| formula | space group | system | method | result |
|---|---|---|---|---|
| Li$_7$SbO$_6$ | R3, rhombohedral | - | r²SCANh | electronic permittivity 2.90; lowest optical vibration at Γ 193 cm⁻¹; highest vibration at Γ, with the longitudinal shift 798 cm⁻¹ |
| lanthanum cobalt silicide (LaCoSi$_3$) | I4mm, tetragonal | - | DFT (r2SCAN) | density 5.60 g/cm³; energy above competing phases -5 meV/atom; cohesive energy 5.15 eV/atom; states at Fermi level 0.37 per eV per atom |
| Ca2Zr3O8 | C2/m | - | DFT (r2SCAN) | shear modulus 52 GPa; Young's modulus 136 GPa |
| manganese iron silicide (Mn$_2$FeSi) | F$\bar{4}$3m, cubic | - | DFT (r2SCAN) | largest atomic moment 2.96 μB; magnetisation 0.52 T; size of the spin polarisation at Fermi level 100 % |
| BaLuYO4 | Pnma | temperature: 300 | Boltzmann equation in PET-MAD, on a structure that the potential relaxed and DFT didn't | mean lattice thermal conductivity at 300 K by the Boltzmann equation in a learned potential 5.35 W/(m K); lattice thermal conductivity in its best direction at 300 K by the Boltzmann equation in a learned potential 8.83 W/(m K); lattice thermal conductivity in its worst direction at 300 K by the Boltzmann equation in a learned potential 3.37 W/(m K); ratio of the best direction's lattice thermal conductivity to the worst's at 300 K by the Boltzmann equation in a learned potential 2.62; mean lattice thermal conductivity with one isotope of each element at 300 K by the Boltzmann equation in a learned potential 5.36 W/(m K); mean width of the phonons, as a share of their frequency, at 300 K by the Boltzmann equation in a learned potential 2.18 % |
| magnesium tungsten oxide (Mg$_2$WO$_5$) | Cmcm, orthorhombic | - | hybrid DFT (HSE06) | calculated band gap 4.0 eV |
| Ba$_2$TeO$_5$ | Pnma, orthorhombic | - | r²SCAN+rVV10 | density 6.56 g/cm³; energy above competing phases -19 meV/atom; cohesive energy 5.05 eV/atom |
| yttrium germanide (Y$_2$Ge$_3$) | Immm, orthorhombic | - | r²SCAN, from the Fermi surface | mean plasma frequency 3.80 eV |
| K2NiF4-type Sr$_2$VO$_4$ | - | - | r²SCAN+DMFT at 600 K with no U on the anions, paramagnetic, from the conductivity under 0.5 eV | plasma energy of the conductivity under 0.5 eV by DMFT 2.14 eV |
| Ti-Ta-Sn compound Ti$_2$TaSn | Cmcm, orthorhombic | (0 0 1) surface plane | DFT (r2SCAN) | work function 4.4 eV |
| barium lanthanum oxide (Ba$_2$La$_2$O$_5$) | P2$_1$/c, monoclinic | (1 0 $\bar{1}$) surface plane | DFT (r2SCAN) | surface energy 0.9 J/m² |
| Hf4Os5Al | P4/mmm | (105) surface | DFT (r2SCAN) | work function 4.6 eV |
| nickel titanium oxide (NiTi$_2$O$_5$) | Cmcm, orthorhombic | - | r²SCAN+U | formation energy -2.8 eV per atom |
| chromium tin sulfide (Cr$_4$SnS$_8$) | F$\bar{4}$3m, cubic | - | DFT (r2SCAN) | volume 20 Å³ per atom |
| lanthanum nickel boride (La$_2$Ni$_5$B$_4$) | C2/m, monoclinic | - | anisotropic Eliashberg theory in r²SCAN | superconducting temperature by anisotropic Eliashberg theory in r2SCAN, with any correction for spin-orbit coupling 0.4 K |
| CaCN2 | R-3m | - | DFT (r2SCAN) | bulk modulus 75 GPa |